- amorphous ternary oxide containing indium and gallium in a mole ratio of 1 to 2, O atom (bonded to 1 In and 2 Ga at 1.83 to 2.07 Å), defect-free, quenched sample 7: LAK on r2SCAN geometries (remark: such values missed their lab check; a learned potential made the glass) C_Q (e²qQ/h) of ¹⁷O 5.53 MHz
- corundum (alumina), Zr–Cl defect pair (Zr<sub>Al</sub>–Cl<sub>O</sub>), charge 0, spin 1, about C1 symmetry, nucleus: Zr with 5 O at 2.11 to 2.31 Å and 1 Cl at 2.35 Å, part of the defect and with the most spin: PBEsol on HSE06 geometries (remark: hardly checked against measurements for such a metal; the ground state is unsure; much of the isotropic part may be the PAW potential's error; the isotropic part is numerically unsure by about 3 MHz; the orbital term is left out, and may be large; the isotropic part lacks core polarization) isotropic ⁹¹Zr HFCC 70.2 MHz